Calculated properties

monoclinic YMgNi in C2/m by DFT (r2SCAN) -> elastic modulus c46 -3.1 GPa
VFeRhPt in Pmmm by DFT (r2SCAN) -> elastic modulus c44 190 GPa, elastic modulus c55 157 GPa, elastic modulus c66 147 GPa
Ti2Mo2C3 in C2/m by DFT (r2SCAN) -> elastic modulus c11 411 GPa, elastic modulus c12 144 GPa, elastic modulus c13 165 GPa, elastic modulus c22 466 GPa, elastic modulus c23 104 GPa, elastic modulus c33 393 GPa
monoclinic K2PdF4 in C2/m by DFT (r2SCAN) -> elastic modulus c11 43.8 GPa, elastic modulus c12 15.8 GPa, elastic modulus c13 24.3 GPa, elastic modulus c22 74.1 GPa, elastic modulus c23 30.5 GPa, elastic modulus c33 44.9 GPa
triclinic CuTiPS5 in P-1 by r²SCAN+rVV10 -> elastic modulus c24 -1.0 GPa, elastic modulus c25 0.9 GPa, elastic modulus c26 -0.5 GPa, elastic modulus c34 1.7 GPa, elastic modulus c35 -1.0 GPa, elastic modulus c36 1.8 GPa
Ni2Ga2Si in P-3m1 by DFT (r2SCAN) -> elastic modulus c11 262 GPa, elastic modulus c12 123 GPa, elastic modulus c13 86.7 GPa, elastic modulus c33 316 GPa, elastic modulus c44 84.0 GPa, elastic modulus c14 -7.7 GPa
tetragonal Sc5ZrIr4 in P4/mmm by DFT (r2SCAN) -> elastic modulus c11 222 GPa, elastic modulus c12 106 GPa, elastic modulus c13 97.8 GPa, elastic modulus c33 152 GPa, elastic modulus c44 75.4 GPa, elastic modulus c66 69.4 GPa
triclinic Ca2Mn2O7 in P-1 by r²SCAN+U -> elastic modulus c45 -4.4 GPa, elastic modulus c46 -7.2 GPa, elastic modulus c56 -2.0 GPa
hexagonal TbAgPb in P63mc by DFT (r2SCAN) -> elastic modulus c11 131 GPa, elastic modulus c12 68.1 GPa, elastic modulus c13 37.8 GPa, elastic modulus c33 107 GPa, elastic modulus c44 45.7 GPa
Mg2MnVO6 in P1 by r²SCAN+U -> elastic modulus c44 75.1 GPa, elastic modulus c55 86.8 GPa, elastic modulus c66 94.1 GPa, elastic modulus c14 -6.2 GPa, elastic modulus c15 -25.9 GPa, elastic modulus c16 15.0 GPa
cristobalite-type PON in I212121 by DFT (r2SCAN) -> elastic modulus c11 135 GPa, elastic modulus c12 -33.2 GPa, elastic modulus c13 52.5 GPa, elastic modulus c22 146 GPa, elastic modulus c23 39.6 GPa, elastic modulus c33 162 GPa
monoclinic PS3F in Pc by r²SCAN+rVV10 -> elastic modulus c11 28.4 GPa, elastic modulus c12 5.9 GPa, elastic modulus c13 2.7 GPa, elastic modulus c22 25.7 GPa, elastic modulus c23 8.6 GPa, elastic modulus c33 21.0 GPa
C22H34MnN6O12 in P-1 by r²SCAN+rVV10 -> elastic modulus c44 9.6 GPa, elastic modulus c55 9.9 GPa, elastic modulus c66 6.7 GPa, elastic modulus c14 1.3 GPa, elastic modulus c15 -2.9 GPa, elastic modulus c16 3.2 GPa
monoclinic Sr6Co4O13 in C2/m by r²SCAN+U -> elastic modulus c11 231 GPa, elastic modulus c12 76.7 GPa, elastic modulus c13 74.2 GPa, elastic modulus c22 214 GPa, elastic modulus c23 54.3 GPa, elastic modulus c33 220 GPa
monoclinic Sc3Ti2NbN6 in C2/m by DFT (r2SCAN) -> elastic modulus c11 499 GPa, elastic modulus c12 133 GPa, elastic modulus c13 142 GPa, elastic modulus c22 500 GPa, elastic modulus c23 144 GPa, elastic modulus c33 495 GPa
Ca2AgO3 in C2/m by DFT (r2SCAN) -> elastic modulus c44 46.8 GPa, elastic modulus c55 60.0 GPa, elastic modulus c66 60.5 GPa, elastic modulus c15 -41.0 GPa, elastic modulus c25 -7.5 GPa, elastic modulus c35 -18.0 GPa
GeAs4Se8 in F-43m by r²SCAN+rVV10 -> elastic modulus c11 43.7 GPa, elastic modulus c12 38.3 GPa, elastic modulus c44 11.1 GPa
cubic La2MnGa6 in Fm-3m by DFT (r2SCAN) -> elastic modulus c11 146 GPa, elastic modulus c12 32.0 GPa, elastic modulus c44 38.0 GPa
tetragonal BaYMn4P4 in P4/mmm by DFT (r2SCAN) -> elastic modulus c11 150 GPa, elastic modulus c12 36.8 GPa, elastic modulus c13 34.4 GPa, elastic modulus c33 76.7 GPa, elastic modulus c44 39.1 GPa, elastic modulus c66 51.2 GPa
tetragonal Ta5W4Ru in P4/mmm by DFT (r2SCAN) -> elastic modulus c11 407 GPa, elastic modulus c12 209 GPa, elastic modulus c13 177 GPa, elastic modulus c33 430 GPa, elastic modulus c44 81.6 GPa, elastic modulus c66 83.4 GPa
monoclinic Sc5CCl8 in C2/m by DFT (r2SCAN) -> elastic modulus c11 44.4 GPa, elastic modulus c12 13.5 GPa, elastic modulus c13 25.6 GPa, elastic modulus c22 109 GPa, elastic modulus c23 22.7 GPa, elastic modulus c33 76.3 GPa
SrPt2Cu3 in P6/mmm by DFT (r2SCAN) -> elastic modulus c11 165 GPa, elastic modulus c12 83.6 GPa, elastic modulus c13 96.1 GPa, elastic modulus c33 254 GPa, elastic modulus c44 57.9 GPa
monoclinic Sc6GeSe2S3 in C2/m by DFT (r2SCAN) -> elastic modulus c46 21.0 GPa
orthorhombic SrAlO(BO3) in Pccn by DFT (r2SCAN) -> elastic modulus c44 14.7 GPa, elastic modulus c55 13.4 GPa, elastic modulus c66 22.6 GPa